DFT results

Calculations on α-tungstia (space group P4/nmm) ((100) biaxial strain, ε = -1.5%) with PBE0@PBE yield a calculated smallest direct gap of 2.823 eV. Experimentally, unstrained WO3 (P21/c) has a smallest direct gap of 3.5 eV (direct optical gap, photoelectrochemical).